Computed values

orthorhombic PdPtS₂ in Pmm2, Bi_Pt defect (site 2 of 2), on 1 of 8 sublattice sites | PBEsol | a-axis lattice constant 3.521 angstrom | lattice parameter b 6.138 angstrom | unit-cell parameter c 7.010 angstrom | average distance from the dopant site to its 4 nearest neighbors 2.666 angstrom | ΔV_atom/V_atom 3.248 %
nitratine (sodium nitrate), Ge_N defect, with 12.5% germanium | PBEsol | a-axis lattice constant 5.179 angstrom | unit-cell parameter c 16.76 angstrom | average distance from the dopant site to its 3 nearest neighbors 1.695 angstrom | ΔV_atom/V_atom 3.702 %
hexagonal cesium calcium bromide in P6₃/mmc | r2SCAN | a-axis lattice constant 7.847 angstrom | unit-cell parameter c 7.120 angstrom | ρ_calc 3.609 g/cm^3 | average nearest-neighbor distance 3.088 angstrom | minimum distance between any two atoms 2.880 angstrom; vs observed: CsCaBr3 (Pm-3m): density = 3.72 g/cm³ (Eu2+-doped)
B2 RuTi, Zn_Ti defect, with 25% zinc | r2SCAN | a-axis lattice constant 3.045 angstrom | average distance from the dopant site to its 8 nearest neighbors 2.637 angstrom | ΔV_atom/V_atom -2.381 %